* HfTe$_{5}$ (hafnium pentatelluride) [Cmcm], wavelength: 633, thickness: 10: r²SCAN (remark: only rough, in a semimetal) ratio of the second-greatest to the greatest of the three principal plasma energies 0.99
* ScFeGe [P$\bar{6}$2m]: r²SCAN (remark: only rough, in a semimetal) ratio of the second-greatest to the greatest of the three principal plasma energies 0.74